{"formula": "orthorhombic MgSnO2", "sg": "Aem2", "case": "neutral copper interstitial defect, 32-atom supercell, referenced to the pure elements", "xc": "r²SCAN+D3(BJ)", "formation energy [eV]": 1.93}
{"formula": "trigonal Rb2RhF6", "sg": "P-3m1", "case": "(11-20) facet, slab thickness = 5.9 Å", "xc": "hybrid DFT (HSE06)", "calculated band gap [eV]": 2.46}
{"formula": "tetragonal Mg2ScCu", "sg": "P4mm", "xc": "DFT-PBEsol", "density of states within about 0.4 eV of the Fermi level [states/eV per atom]": 0.653, "shear modulus (Hill average) [GPa]": 33.40, "Young's modulus (Hill average) [GPa]": 83.08, "elastic constant C11 [GPa]": 98.34, "elastic constant C12 [GPa]": 26.72, "elastic constant C13 [GPa]": 42.44}
{"formula": "WRhPt14", "sg": "P4/mmm", "xc": "HISS", "density of states within about 0.4 eV of the Fermi level [states/eV per atom]": 0.762}
{"formula": "tetragonal SrRh2Zn2", "sg": "I4/mmm", "case": "(100) facet, slab thickness = 8.5 Å", "xc": "DFT-PBEsol", "surface energy [J/m2]": 1.25}
{"formula": "tetragonal In2GaSb3", "sg": "P-4m2", "xc": "DFT (r2SCAN)", "volume [Å³/atom]": 33.1}
{"formula": "tetragonal Ti4O5", "sg": "I4/m", "case": "cadmium atom occupying a titanium lattice site, 1 out of 16", "xc": "DFT (r2SCAN)", "density of states within about 0.4 eV of the Fermi level [states/eV per atom]": 0.389}
{"formula": "rhombohedral Pd2AgB", "sg": "R3m", "case": "neutral palladium vacancy (site 2 of 2), 28-atom supercell, referenced to the pure elements", "xc": "PET-OMAD-S (machine-learned potential)", "formation energy [eV]": 2.09}
{"formula": "orthorhombic NbMoN2", "sg": "Pmma", "case": "neutral nitrogen self-interstitial, 32-atom supercell, referenced to the pure elements", "xc": "r²SCAN+SOC", "formation energy [eV]": 2.56}
{"formula": "ScAgHfSe4", "sg": "Imma", "xc": "DFT-PBEsol", "formation energy [eV/atom]": -1.19}
{"formula": "monoclinic Ti4Ta4W3", "sg": "C2/m", "case": "(110) facet, slab thickness = 13.4 Å", "xc": "DFT (r2SCAN)", "density of states within about 0.2 eV of the Fermi level [states/eV per atom]": 1.109}
{"formula": "cubic TiFe2Rh", "sg": "F-43m", "case": "(110) facet, slab thickness = 6.2 Å", "xc": "DFT-PBEsol", "remark": "doubtful", "net magnetic moment [μB/atom]": 1.14}
{"formula": "SnS2 (tin disulfide)", "case": "antimony atom occupying a sulfur lattice site in a sheet, 1 out of 24", "xc": "DFT (r2SCAN)", "substitution energy [eV]": 2.49}
{"formula": "CaO3", "case": "(010) film, about 9 Å thick, with S for the outermost O", "xc": "DFT (LDA)", "electron affinity [eV]": 4.20}
{"formula": "orthorhombic MnBiSe2Br", "sg": "Pnma", "xc": "r²SCAN+rVV10", "remark": "not the ground state", "net magnetic moment [μB/atom]": 1.00}
{"formula": "Cu5Al4", "sg": "I4/mmm", "xc": "PET-MAD-S 1.6 (machine-learned potential)", "formation energy [eV/atom]": -0.15}